Computed values

With WC, we obtain for K₃NaLi₄S₄ [P4̄3m, no. 215] a theoretical smallest direct gap of 2.621 eV.
Calculations on matlockite-type lanthanum oxide chloride (ε_biax = +1.5% in the (001) plane) with PBEsol yield a theoretical smallest direct gap of 4.087 eV.